Calculated properties

Calculations on H3C–Si–NH–Si–OCH3 dimers at +1% strain with VASP (PBE, initial state) yield an O 1s CLS of 0.06 eV and a Si 2p XPS shift of the left-hand atom of 0.19 eV.
With VASP (PBE, half hole), we obtain for the Si(NH)(O)–O–Si dimer terminated by HO (left) and CCH (right) under +0.5% strain an O 1s CLS of 0.67 eV and a Si 2p binding energy shift of the right atom of 1.46 eV.
Calculations on the Si(O)(O)–O–Si dimer terminated by H3CO (left) and SH (right) under +1% strain with VASP (PBE, half hole) yield an O 1s CLS of 0.63 eV and a Si 2p binding energy shift of the right atom of 1.50 eV.
Calculations on H3C–Si–O–Si–NH2 dimers with Quantum ESPRESSO (PBE, equivalent core) yield an O 1s CLS of -0.70 eV and a Si 2p XPS shift of the left-hand atom of 1.28 eV.